Calculated properties

Within PET-OMAD-S (machine-learned potential), cubic Li4ClF3 in Pm-3m, cubic (remark: doubtful: the cell and its end members may not have kept one structure) is found to have an energy of mixing from LiF and LiCl in the Fm-3m structure of 159.8 meV/atom.